DD-RSH-CAM with spin-orbit coupling run on LaSnSbO6 [P312] finished: computed E_gap = 6.60 eV